Calculated properties

When NbWSe2Te2 [P3m1] is calculated with rev-vdW-DF2, the near-Fermi-level density of states (DOS, window half-width ≈ 0.4 eV) is 0.497 states/eV per atom.

When a neutral vacant Mo site (site 4 of 5) in Mo$_{10}$Ta [#12] (33-atom cell) is calculated with r2SCAN+D3(BJ)-ATM, the near-Fermi-level density of states (DOS, window half-width ≈ 0.4 eV) is 0.599 states/eV per atom.